DFT results

Task: estimate the TASK result for the F-decorated V_N near the interface between Si3N4 and the polar GaN surfaces (3.4 Å into amorphous Si3N4 from interface 1 (Ga face, (0001), of GaN)) (remark: one site in one model; shallow levels aren't counted).
Answer: energetically favoured charge state with E_F at the top of the GaN valence band 2 e and charge state with the lowest formation energy for E_F at the CBM of GaN 0.00 e